We ran r²SCAN on Ba2Sc8Mg7Zr16C19 [P-3m1] and found that its density is 4.50 g/cm³, its energy above competing phases is 4 meV/atom, its cohesive energy is 6.20 eV/atom and its states at Fermi level is 0.33 per eV per atom.
We ran r²SCAN on the (101) surface plane of K3Au2In5 [Ibam, #72] and found that its work function is 2.91 eV.
We ran r²SCAN on Bi2W4SeS7Cl6 [P3, #143] and found that its net moment is 0.00 μB/atom.
When the (110) surface plane of Rh3Cd2P [P4132, #213] is calculated with RPBE (remark: on (110), next to Rh), the barrier to splitting gaseous H2O in RPBE is 0.53 eV, the barrier to splitting adsorbed H2O in RPBE is 0.81 eV and the transition-state energy for splitting H2O in RPBE is 0.53 eV.
We ran r²SCAN on the (10-17) surface plane of Zr2WRe3 [R-3m, #166] and found that its surface energy is 3.01 J/m2.
We ran r²SCAN on GaTaN2 [P63/mmc, #194] and found that its energy of formation is -0.69 eV/atom.
We ran r²SCAN on CsCa2La2BiFe2TiO12 [P-1, #2] (remark: the magnetic order is undecided) and found that its largest atomic moment is 3.86 μB, its magnetisation is 0.19 T and its lead of parallel spins over the best other order is -164 meV per magnetic atom.
When NdBiO3 [P4/nmm] is calculated with r²SCAN+U, the volume is 17.0 Å³/atom.